First-principles data

According to DFT (PBEsol), the band of the antisymmetric deformation of CH3 bonded to C (2 modes per cell) at the reacting site after the step O-H* + Ru(EtCp)(dmpd) → O-Ru(EtCp)* + Hdmpd (dmpd = 2,4-dimethylpentadienyl) on hydroxylated m-HfO2(-111) with 2.3 terminal and 2.3 bridging OH groups per nm² (1.3 nm² cell) (remark: not checked against measurements; the product may have lower forms) has an out-of-plane IR intensity per cell of 4.0 km/mol.
According to r2SCAN+rVV10, the band of the N-H stretch of hydrogen-bonded NH2 bonded to Hf and Si (one mode per cell) at the reacting site before the step N-HfCl(NH2)2* + NH3 → N-Hf(NH2)3* + HCl (earlier: HfCl4 binds at N-H and loses Cl as HCl, then NH3 replaces the grafted group's Cl with NH2, releasing HCl (twice)) on NH2/NH-terminated β-Si3N4(0001) (6.0 NH2 nm⁻², 6.0 NH nm⁻²) (1.5 nm² cell) (remark: not checked against measurements) has an out-of-plane IR intensity per cell of 13 km/mol.
According to rev-vdW-DF2, the band of the torsion of OH bonded to Mo (mixed with the bend of OH bonded to Mo; the higher in wavenumber of 2 such; one mode per cell) at the reacting site after the step O-MoCl3(OH)* + H2O → O-MoCl2(OH)2* + HCl (earlier: MoCl5 binds at O-H and loses Cl as HCl, then H2O replaces the grafted group's Cl with OH, releasing HCl) on Q³ α-cristobalite SiO2(101) surface (4.9 SiOH nm⁻²) (1.6 nm² cell) (remark: not checked against measurements; the product may have lower forms; less sure, as it couples to atoms that were held) has an out-of-plane IR intensity per cell of 63 km/mol.
At the rev-vdW-DF2 level, the band of the antisymmetric Si-C stretch of C bonded to four Si (the higher in wavenumber of 2 such; one mode per cell) at the reacting site after the step Si2H6(g) → Si2H5* + H* (at the two atoms of one dimer (bare Si and bare C)) on bare Si(001) slab with the (2×1) reconstruction (2.4 nm² cell) (remark: not checked against measurements; the product may have lower forms; less sure, as it couples to atoms that were held) shows an out-of-plane IR intensity per cell of 0.0 km/mol.
According to rev-vdW-DF2, the band of the symmetric C-H stretch of CH3 bonded to N (5 modes per cell) at the reacting site after the step O-H* + Hf(NMe2)4 → O-Hf(NMe2)3* + HNMe2 on saturated AlN(10-10) with one Al–OH bond per topmost Al and one N–H bond per topmost N (0.9 nm² cell) (remark: not checked against measurements; the product may have lower forms) has an out-of-plane IR intensity per cell of 73 km/mol.
According to r2SCAN+rVV10, the band of the antisymmetric Al-C stretch of CH3 bonded to Al (the lower in wavenumber of 2 such; 2 modes per cell) at the reacting site after the step O-SiMe3* + Al2Me6 → O-Al2Me5* + SiMe4 (earlier: SiMe3(NMe2) binds at O-H and loses NMe2 as HNMe2) on hydroxylated α-Al2O3(0001), with 15.3 bridging OH per nm² (1.4 nm² cell) (remark: not checked against measurements; the product may have lower forms; less sure, as it couples to atoms that were held) has an out-of-plane IR intensity per cell of 37 km/mol.
At the DFT (PBEsol) level, the band of the bend of CH bonded to two C and Pt (mixed with the rock of CH3 bonded to Pt; the 5th highest in wavenumber of 5 such; 3 modes per cell) at the reacting site after the step Pt(MeCp)Me3 → C9H15Pt* + H* (Pt(MeCp)Me3 dissociates at a C-H bond of the ring's methyl) on Ru(0001) with 0.25 ML of O in hcp hollows, (2×2) (1.0 nm² cell) (remark: not checked against measurements; the product may have lower forms) shows an out-of-plane IR intensity per cell of 13 km/mol.
According to rev-vdW-DF2, the band of the antisymmetric deformation of CH3 bonded to N (the higher in wavenumber of 2 such; 2 modes per cell) at the reacting site after the step SiMe3* → SiMe2* + Me* (earlier: SiMe3(NMe2) dissociates at its bond to NMe2) on adsorbate-free Ir(111) (1.0 nm² cell) (remark: not checked against measurements; the product may have lower forms) has an out-of-plane IR intensity per cell of 3.6 km/mol.
At the DFT (PBEsol) level, the band of the umbrella of CH3 bonded to C (4 modes per cell) at the reacting site after the step SiH3(NiPr2) → SiH3* + NiPr2* on adsorbate-free Mo(110) (1.1 nm² cell) (remark: not checked against measurements; the product may have lower forms) shows an out-of-plane IR intensity per cell of 6.5 km/mol.
At the r2SCAN+rVV10 level, the band of the rock of CH3 bonded to C (mixed with the C-C stretch of CH3 bonded to C; one mode per cell) at the reacting site after the step EtSH → SEt* + H* (EtSH dissociates at a bond to H) on adsorbate-free Co(0001) (0.8 nm² cell) (remark: not checked against measurements; the product may have lower forms) shows an out-of-plane IR intensity per cell of 4.7 km/mol.
At the r2SCAN+rVV10 level, the band of the in-plane vibration of H bonded to three Rh (the lower in wavenumber of 2 such; one mode per cell) at the reacting site before the step OMe* + H* → MeOH (earlier: MeOH dissociates at a bond to H) on bare Rh(111) (1.0 nm² cell) (remark: not checked against measurements) shows an out-of-plane IR intensity per cell of 0.1 km/mol.
According to DFT (PBEsol), the band of the bend of OH bonded to Ga and In (the highest in wavenumber of 4 such; one mode per cell) at the reacting site after the step O-H* + WF6 → O-WF5* + HF on amorphous InGaZnO4 with 6.9 OH per nm² (1.2 nm² cell) (remark: not checked against measurements; one small patch, and a learned potential made the glass; the product may have lower forms) has an out-of-plane IR intensity per cell of 3.4 km/mol.
According to rev-vdW-DF2, the band of the skeletal bend at N bonded to two C and two Zr (mixed with the antisymmetric Zr-N stretch of N bonded to two C and two Zr; skeletal bend at Zr bonded to N and six O; the lower in wavenumber of 2 such; one mode per cell) at the reacting site after the step SiMe3(NMe2) → SiMe3* + NMe2* on bare monoclinic ZrO2 (-111) slab (1.3 nm² cell) (remark: not checked against measurements; the product may have lower forms; less sure, as it couples to atoms that were held) has an out-of-plane IR intensity per cell of 8.8 km/mol.
According to DFT (PBEsol), the band of the antisymmetric C-H stretch of CH3 bonded to N (the lower in wavenumber of 2 such; 8 modes per cell) at the reacting site after the step O-H* + Hf(NMe2)4 → O-Hf(NMe2)3* + HNMe2 on Si0.5Ge0.5(100), with OH on each dimer's Si and H on its Ge, on alternate sides of the row (1.2 nm² cell) (remark: not checked against measurements; one random arrangement of the alloy; the product may have lower forms; rough, from few k-points) has an IR band intensity per simulation cell (sum over both field directions parallel to the surface) of 270 km/mol.